Calculated properties

## SiC (F-43m), As on Si's site at the C core of the 90° Shockley partial, Burgers vector 1/6⟨112⟩, line along ⟨110⟩, glide plane (111), core structure: glide set, with the double-period reconstruction, one defect per 12.3 Å of line
HSE06 on r2SCAN geometries results
remark: the same calculation in r2SCAN missed its lab check in Si
segregation energy to the dislocation with EF at VBM + 0.55 eV, sign chosen so that positive means attraction: 0.25 eV
segregation energy to the dislocation with EF at VBM + 2.23 eV, sign chosen so that positive means attraction: 0.25 eV

## GaP (gallium(III) phosphide) (F-43m), As replacing Ga at a full screw dislocation, Burgers vector 1/2⟨110⟩, line along ⟨110⟩, core structure: glide set, reconstructed with a double period, one defect per 15.4 Å of line
r²SCAN results
remark: this method missed its lab check in Si
segregation energy to the dislocation with EF at VBM + 0.16 eV, sign chosen so that positive means attraction: 1.50 eV
segregation energy to the dislocation with EF at VBM + 1.38 eV, sign chosen so that positive means attraction: 2.08 eV

## Si (silicon) (Fd-3m), Pd dopant on the Si lattice site at the Shockley partial with 30° between its line and Burgers vector, Burgers vector 1/6⟨112⟩, line along ⟨110⟩, glide plane (111), core structure: glide set, with its core atoms paired along the line, one defect per 15.4 Å of line
HSE06 on r2SCAN geometries results
remark: the same calculation in r2SCAN missed its lab check
segregation energy to the dislocation with EF at VBM + 0.16 eV, sign chosen so that positive means attraction: 1.13 eV
segregation energy to the dislocation with EF at VBM + 1.11 eV, sign chosen so that positive means attraction: 1.48 eV

## InP (indium(III) phosphide) (F-43m), Cu substituting for In at the P core of a 30° Shockley partial, Burgers vector 1/6⟨112⟩, line along ⟨110⟩, glide plane (111), core structure: glide set, with its core atoms paired along the line, one defect per 16.7 Å of line
HSE06 on r2SCAN geometries results
remark: the same calculation in r2SCAN missed its lab check in Si; includes the potential of a charged line, which depends on the cell
segregation energy to the dislocation with EF at VBM + 0.55 eV, sign chosen so that positive means attraction: 0.70 eV
segregation energy to the dislocation with EF at VBM + 1.29 eV, sign chosen so that positive means attraction: 0.48 eV

## GaAs (gallium(III) arsenide) (F-43m), Be interstitial at the Ga-core 90° Shockley partial dislocation, Burgers vector 1/6⟨112⟩, line along ⟨110⟩, glide plane (111), core structure: glide set, with the double-period reconstruction, one defect per 16.0 Å of line
HSE06 on r2SCAN geometries results
remark: the same calculation in r2SCAN missed its lab check in Si; includes the potential of a charged line, which depends on the cell
Eb to the dislocation (q = +2, Eb > 0 attractive): 1.46 eV